cadmium beryllium oxide (Cd2BeO3) (space group Pca21) by r2SCAN meta-GGA → ρ_calc 7.03 g/cc, energy above the convex hull of competing phases 33 meV/atom, atomisation energy per atom 4.21 eV per atom